DFT results

pentacopper silicide (Cu<sub>5</sub>Si) (space group P-62m, #189), (10-10) slab by r2SCAN => surface energy 1.51 J/m2
Zr<sub>20</sub>Sb<sub>12</sub>N<sub>3</sub>I (space group P-31m, #162) by r2SCAN => shear modulus G 58 GPa, tensile modulus 147 GPa
Co4AlGe3 (space group R3) by r2SCAN => volumetric mass density 8.22 g cm⁻³, signed distance to the hull of all other phases (positive above) 54 meV/atom, atomisation energy per atom 4.43 eV per atom, total DOS at the Fermi energy 0.20 per eV per atom
Ca<sub>2</sub>TiO<sub>4</sub> (space group Pba2, #32) by r2SCAN => cell volume per atom 12.4 Å3/atom
MgPtSi (space group Pnma) by r2SCAN => bulk modulus B 132 GPa
YAl<sub>4</sub>N<sub>5</sub> (space group P6<sub>3</sub>mc, #186) by r2SCAN => magnetization M 0.00 μB/atom
Ra<sub>4</sub>BaO<sub>5</sub> (space group I4/m, #87) by r2SCAN+rVV10 => bulk modulus B 72 GPa
PbGe<sub>6</sub>O<sub>14</sub> (space group C2/m, #12) by r2SCAN+rVV10 => cell volume per atom 9.7 Å3/atom